First-principles data

When As on N's site in BN (F-43m) (charge +2) is calculated with r2SCAN meta-GGA (remark: rough, as its electronic state depends on the k-points; the force constants are rough), the k_stretch(As–B) for the 3 nearest B atoms is 21.8 eV/Å² and the bond-stretching force constant k between As and its 4th closest B atom is 6.6 eV/Å².